First-principles data

orthorhombic Cd2HgS3(010) slab (Cmc21), 7.2 Å thick by PBEsol => E_surf 0.3 J/m2
VW2 (I4/mmm), (001) surface, 18.5 Å film by PET-OMat-S (machine-learned potential) => E_surf 3.9 J/m2
hexagonal Ni3Sn(10-10) slab (P63/mmc), 13.6 Å thick by HSE03 (remark: doubtful: it includes the strain energy of another functional's geometry) => E_surf 1.5 J/m2
orthorhombic Au5Pd4(010) slab (Immm), 8.5 Å thick by PBEsol => E_surf 1.7 J/m2